| Crystal | Symmetry | Functional | Volume [Å3/atom] |
|---|---|---|---|
| CdHg2Cs2GeTe6 | C2/c | r²SCAN+rVV10 | 39.0 |
| ScPt2Be3 | P6/mmm | r²SCAN | 13.3 |
| CuPt-ordered In0.5Ga0.5Sb | - | r²SCAN+rVV10 | 31.6 |
| NbCo3La5O13 | P21 | r²SCAN+U | 13.3 |
| AlYLi2S4 | I-42m | r²SCAN | 18.7 |
| Li2Pb2Te3 | R-3m | HSE06+D3 | 27.9 |
| ReVS4 | Pnma | r²SCAN+rVV10 | 17.5 |
| Ge7Se8 | Amm2 | r²SCAN+rVV10 | 26.7 |